First-principles data

With rev-vdW-DF2, we obtain for an ordered monolayer of the amine C18H39N (R-NH2 → RNH2*, R = octadecyl) on clean (101) facet of anatase-phase TiO₂ (5.17 molecules per square nanometre, with 2 in the computational cell) (remark: not checked against measurements) an energy of reaction per attached molecule starting from the unfunctionalised substrate and the gas (negative if downhill) of -2.53 eV and a SAM formation energy per area vs the unfunctionalized surface and gas-phase precursor (favorable when negative) of -13.1 eV/nm².

Calculations on an ordered monolayer of the carboxylic acid C13H26O2 (R-COOH → RCOO* + H*, R = dodecyl, H* on a surface anion) on unmodified WO₃(001) in the monoclinic phase (1.84 molecules per square nanometre, with 1 in the computational cell) with rev-vdW-DF2 (remark: not checked against measurements; protons moved, so the layer isn't quite the equation's product) yield an energy of reaction per attached molecule starting from the unfunctionalised substrate and the gas (negative if downhill) of -2.10 eV and a SAM formation energy per area vs the unfunctionalized surface and gas-phase precursor (favorable when negative) of -3.9 eV/nm².

Calculations on an ordered monolayer of the alkyne C14H26 (Si-H* + R-C≡CH → Si-CH=CHR*, R = dodecyl) on Si(111) with a full monolayer of atomic H in atop positions (5.21 molecules per square nanometre, with 2 in the computational cell) with r2SCAN+rVV10 on rev-vdW-DF2 geometries (remark: not checked against measurements) yield an energy of reaction per attached molecule starting from the unfunctionalised substrate and the gas (negative if downhill) of -2.61 eV.

With optB88-vdW on rev-vdW-DF2 geometries, we obtain for an ordered monolayer of the silanetriol C2H8O3Si (O-H* + R-Si(OH)3 → O-Si(OH)2R* + H2O, R = ethyl) on β-Si3N4(0001) with 6.0 OH and 6.0 NH per nm² (2 molecules per nm², 1 per cell) (remark: not checked against measurements; the silanes aren't cross-linked) an energy of reaction per attached molecule starting from the unfunctionalised substrate and the gas (negative if downhill) of -0.96 eV.

Calculations on an ordered monolayer of the phosphonic acid C2H7O3P (R-PO(OH)2 → RPO3H* + H*, R = ethyl, H* on a surface anion) on unmodified ZrO₂(1̄11) in the monoclinic phase (2.25 molecules per square nanometre, with 1 in the computational cell) with optB88-vdW on rev-vdW-DF2 geometries (remark: not checked against measurements; protons moved, so the layer isn't quite the equation's product) yield an energy of reaction per attached molecule starting from the unfunctionalised substrate and the gas (negative if downhill) of -3.67 eV.

Calculations on an ordered monolayer of the thiol C7H8S (R-SH → RS* + ½ H2, R = benzyl) on bare Au(111) surface (4.58 molecules per square nanometre, with 2 in the computational cell) with BEEF-vdW on rev-vdW-DF2 geometries (remark: not checked against measurements; without the metal adatoms that real thiolates bind; without the herringbone reconstruction) yield an energy of reaction per attached molecule starting from the unfunctionalised substrate and the gas (negative if downhill) of -0.46 eV.

Calculations on an ordered monolayer of the carboxylic acid C12H25NO2 (R-COOH → RCOO* + ½ H2, R = 11-aminoundecyl) on bare Cu(111) surface (3.64 molecules per square nanometre, with 1 in the computational cell) with optB88-vdW on rev-vdW-DF2 geometries (remark: not checked against measurements) yield an energy of reaction per attached molecule starting from the unfunctionalised substrate and the gas (negative if downhill) of -2.01 eV.

Calculations on an ordered monolayer of the thiol C12H10S (R-SH → RS* + ½ H2, R = biphenyl-4-yl) on bare Ag(111) surface (4.63 molecules per square nanometre, with 2 in the computational cell) with r2SCAN+rVV10 on rev-vdW-DF2 geometries (remark: not checked against measurements; without the metal adatoms that real thiolates bind) yield an energy of reaction per attached molecule starting from the unfunctionalised substrate and the gas (negative if downhill) of -1.56 eV.

With BEEF-vdW on rev-vdW-DF2 geometries, we obtain for an ordered monolayer of the phosphonic acid C12H27O3P (R-PO(OH)2 → RPO3H* + H*, R = dodecyl, H* on a surface anion) on unmodified HfO₂(1̄11) in the monoclinic phase (2.29 molecules per square nanometre, with 1 in the computational cell) (remark: not checked against measurements; protons moved, so the layer isn't quite the equation's product) an energy of reaction per attached molecule starting from the unfunctionalised substrate and the gas (negative if downhill) of -3.69 eV.

With rev-vdW-DF2, we obtain for an ordered monolayer of the amine C8H19N (R-NH2 → RNH2*, R = octyl) on pristine TiN(100) (4.48 molecules per square nanometre, with 2 in the computational cell) (remark: not checked against measurements) an energy of reaction per attached molecule starting from the unfunctionalised substrate and the gas (negative if downhill) of -1.41 eV, a SAM formation energy per area vs the unfunctionalized surface and gas-phase precursor (favorable when negative) of -6.3 eV/nm² and a surface work function prior to functionalisation of 3.19 eV.

Calculations on an ordered monolayer of the aminosilane C14H16F17NSi (O-H* + R-SiMe2(NMe2) → O-SiMe2R* + HNMe2, R = 1H,1H,2H,2H-perfluorodecyl) on OH-covered (0001) face of α-Al₂O₃ bearing 15.3 bridging OH groups per square nanometre (3.41 molecules per square nanometre, with 2 in the computational cell) with BEEF-vdW on rev-vdW-DF2 geometries (remark: not checked against measurements) yield an energy of reaction per attached molecule starting from the unfunctionalised substrate and the gas (negative if downhill) of 1.47 eV.

With optB88-vdW on rev-vdW-DF2 geometries, we obtain for an ordered monolayer of the carboxylic acid C13H10O2 (R-COOH → RCOO* + ½ H2, R = biphenyl-4-yl) on bare Mo(110) (4.77 molecules per nm², 2 per cell) (remark: not checked against measurements) an energy of reaction per attached molecule starting from the unfunctionalised substrate and the gas (negative if downhill) of -3.17 eV.

Calculations on an ordered monolayer of the thiol C11H24S (R-SH → RS* + ½ H2, R = undecyl) on bare W(110) (4.72 molecules per nm², 1 per cell) with r2SCAN+rVV10 on rev-vdW-DF2 geometries (remark: not checked against measurements) yield an energy of reaction per attached molecule starting from the unfunctionalised substrate and the gas (negative if downhill) of -3.39 eV and a surface work function prior to functionalisation of 5.02 eV.

With BEEF-vdW on rev-vdW-DF2 geometries, we obtain for an ordered monolayer of the phosphonic acid C11H23O3P (R-PO(OH)2 → RPO3H* + H*, R = undec-10-enyl, H* on a surface anion) on pristine Cu₂O(111) (3.23 molecules per square nanometre, with 1 in the computational cell) (remark: not checked against measurements; a non-stoichiometric surface may be more stable; includes a rearrangement of the surface) an energy of reaction per attached molecule starting from the unfunctionalised substrate and the gas (negative if downhill) of -2.66 eV.

With optB88-vdW on rev-vdW-DF2 geometries, we obtain for an ordered monolayer of the sulfonic acid C8H18O3S (R-SO3H → RSO3* + ½ H2, R = octyl) on bare Co(0001) surface (3.81 molecules per square nanometre, with 1 in the computational cell) (remark: not checked against measurements) an energy of reaction per attached molecule starting from the unfunctionalised substrate and the gas (negative if downhill) of -2.23 eV.

With optB88-vdW on rev-vdW-DF2 geometries, we obtain for an ordered monolayer of the sulfonic acid C18H38O3S (R-SO3H → RSO3* + ½ H2, R = octadecyl) on bare Ru(0001) surface (3.17 molecules per square nanometre, with 1 in the computational cell) (remark: not checked against measurements) an energy of reaction per attached molecule starting from the unfunctionalised substrate and the gas (negative if downhill) of -3.81 eV.